{"formula": "Co(0001) without adsorbates", "case": "recoil ejection of Co from the surface, kick 25° from the outward normal at a random open azimuth to the Co atom, which has 9 Co-Co bonds to the surface and is outermost, 0.63 nm² cell at 0 K, one trajectory after a recoil of 7.9 eV", "xc": "r2SCAN molecular dynamics", "height of the Co atom above its initial position at 11.99 fs [Å]": 0.54, "height of the Co atom above its initial position at 23.29 fs [Å]": 1.04, "height of the Co atom above its initial position at 35.24 fs [Å]": 1.53, "height of the Co atom above its initial position at 48.07 fs [Å]": 2.01, "height of the Co atom above its initial position at 64.56 fs [Å]": 2.56, "height of the Co atom above its initial position at 80.36 fs [Å]": 3.00}
{"formula": "a-InGaO (In:Ga = 1:5)", "case": "Ga atom (bonded to 4 O at 1.80 to 1.90 Å), defect-free, quenched sample 7", "xc": "r2SCAN with semicore states", "remark": "such values missed their lab check; a learned potential made the glass", "C_Q(⁷¹Ga) [MHz]": -20.4}
{"formula": "orthorhombic N2 O1 Si2", "sg": "Cmc21", "case": "complex formed by a boron atom occupying a silicon lattice site and a fluorine atom occupying an oxygen lattice site, charge -1, spin 1/2, about C1 symmetry, nucleus: F with 1 Si at 1.69 Å, part of the defect, 1.69 Å from the atom with the most spin", "xc": "hybrid DFT (HSE06)", "remark": "this charge is never the stable one; in a test radical the isotropic part was over 25% off the all-electron value", "isotropic ¹⁹F hyperfine coupling constant [MHz]": 610, "anisotropic hf coupling A_aniso of ¹⁹F (A∥ = A_iso + 2A_aniso) [MHz]": 175}
{"formula": "reaction PtF6* → PtF5* + F* on Si-terminated PtSi(011) (axes b < a < c) precovered with 3.8 CH3 per nm²", "case": "1.58 nm² cell", "xc": "r2SCAN+rVV10//rev-vdW-DF2", "remark": "the same calculation in rev-vdW-DF2 missed its lab check on clean surfaces' barriers; any barrier to entering the layer is left out; no saddle, as the path falls straight to the products; further bonds break past the saddle; the top lies below the separated reactants or products", "E_max(proposed path) − E(gas-phase reactant) [eV]": -7.80}
{"formula": "COOH adsorbed on the (321) face of molybdenum already covered with 2.4 cyclopentadienyl ligands per square nanometer", "case": "1.67 nm² cell", "xc": "rev-vdW-DF2", "remark": "the layer has a lower arrangement that the search missed", "Bader charge on the adsorbate (net) [e]": -0.92, "change in work function due to adsorption [eV]": 0.14, "highest harmonic vibrational frequency of the adsorbate [cm-1]": 3520}
{"formula": "4H-SiC(0001), with one H on each top Si atom, after replacing 3.1 H per nm² by Br", "case": "removal of one surface atom as SiBr(g), 0.98 nm² cell", "xc": "HSE06//r2SCAN+rVV10", "remark": "not checked against measurements; an upper bound; on the hexagonally stacked one of this polytype's two terraces", "ΔE_rem (minimum over sites found, any ligands supplied by the surface) [eV]": 9.24}
{"formula": "the reaction CH3F* → CH3* + F* on Ni/Si-terminated NiSi(010) (axes b < a < c)", "xc": "RPBE//rev-vdW-DF2", "remark": "a structure isn't fully relaxed; the reactant is unbound in this method, so this means little", "transition-state energy relative to the adsorbed reactant [eV]": 0.69}
{"formula": "additional Ar atom in a-TiSi", "case": "in one cell, at the most stable site, with nearby atoms Ti 2.58, Ti 2.60, Si 2.81, Si 2.83, Ti 3.15, Ti 3.25 Å away, without zero-point energy", "xc": "PBEsol on rescaled r2SCAN geometries", "remark": "not checked against measurements; a site's energy may be too low, if the glass itself settled; a most stable site has a host atom moved to another place, and a lower one may have been missed; a learned potential made the glass", "dissolution energy at the most stable site per atom, from Ar gas [eV]": 4.05}